DFT (PBE) run on FeLaSi (P4/nmm), Cr-on-Fe substitution, 1 in every 8 substituted finished: lattice constant a = 4.103 angstrom, lattice constant c = 7.237 angstrom, average distance from the dopant site to its 4 nearest neighbors = 2.434 angstrom, change in average atomic volume = 0.827 %